Computed values

compound; symmetry; system; functional; result
trigonal CdMgS3Sn; P3m1, trigonal; -0.5% biaxial strain in the (11-20) plane; r2SCAN-L; "E(ε) − E(0) 0.452 meV/atom; average in-plane stress (tensile positive) -0.603 GPa"
2H beta-CCuNS; -; +1% biaxial strain in the (10-10) plane, other dimensions held; PBEsol; "E(ε) − E(0) 1.905 meV/atom; average in-plane stress (tensile positive) 1.797 GPa"
orthorhombic Ag2CdS4Si; Pmn21, orthorhombic; +2.4% shear strain between [010] and [100]; PBEsol+D3(BJ); "E(ε) − E(0) 0.354 meV/atom; stress in shear 0.227 GPa"
zinc-blende beryllium selenide; -; +1.12% shear strain between [001] and [110]; PBEsol; "E(ε) − E(0) 0.452 meV/atom; stress in shear 0.752 GPa"
tetragonal Si2Sn; I41/amd, tetragonal; -0.75% biaxial strain in the (001) plane; PET-OMat-S (machine-learned potential); "E(ε) − E(0) 0.965 meV/atom; average in-plane stress (tensile positive) -0.832 GPa"
orthorhombic ordered Rb0.5Li0.5Br; Immm, orthorhombic; +1.5% uniaxial strain along [100], other dimensions held; PBEsol; "E(ε) − E(0) 0.622 meV/atom; uniaxial stress (+ tensile, − compressive) 0.429 GPa"
monoclinic BaCF; C2/m, monoclinic; +2.4% biaxial strain in the (001) plane; PBEsol; "E(ε) − E(0) 5.712 meV/atom; average in-plane stress (tensile positive) 1.771 GPa"
triclinic Al2SeTe3Zn; P1, triclinic; -2.25% uniaxial strain along [001]; vdW-DF-C09; "E(ε) − E(0) 2.494 meV/atom; uniaxial stress (+ tensile, − compressive) -1.244 GPa"
monoclinic BrClH2K4; P2/m, monoclinic; +3% biaxial strain in the (001) plane, other dimensions held; PBEsol; "E(ε) − E(0) 4.881 meV/atom; average in-plane stress (tensile positive) 0.885 GPa"
cubic AlPd; P213, cubic; +2% biaxial strain in the (001) plane, other dimensions held; MEAM (force field); "E(ε) − E(0) 10.71 meV/atom; average in-plane stress (tensile positive) 6.002 GPa"
Ag3CuIn2; Pm; +0.75% shear strain between [001] and [010]; PET-OMat-S (machine-learned potential); "E(ε) − E(0) 0.082 meV/atom; stress in shear 0.159 GPa"
Hg4SSeTe2; I-42m; +2.4% uniaxial strain along [110], other dimensions held; Stillinger-Weber (force field); "E(ε) − E(0) 3.834 meV/atom; uniaxial stress (+ tensile, − compressive) 1.704 GPa"
trigonal S2Se4SnZr2; P3m1, trigonal; +2.4% uniaxial strain along [11-20], other dimensions held; LDA; "E(ε) − E(0) 4.770 meV/atom; uniaxial stress (+ tensile, − compressive) 2.771 GPa"
γ-CdH2O2; -; +3% biaxial strain in the (001) plane; r2SCAN; "E(ε) − E(0) 3.161 meV/atom; average in-plane stress (tensile positive) 1.595 GPa"
orthorhombic AgBaLaS3; Cmcm, orthorhombic; +1.5% uniaxial strain along [001]; r2SCAN+SOC; "E(ε) − E(0) 1.317 meV/atom; uniaxial stress (+ tensile, − compressive) 1.053 GPa"
AuAlS2; R-3m; +1% biaxial strain in the (0001) plane; PBEsol; "E(ε) − E(0) 1.536 meV/atom; average in-plane stress (tensile positive) 1.287 GPa"